First-principles data

* CsGaH2 (space group Cmcm): DFT-r2SCAN volumetric mass density 3.77 g cm⁻³, E_compound − E_competing phases 18 meV per atom, atomisation energy per atom 2.36 eV atom⁻¹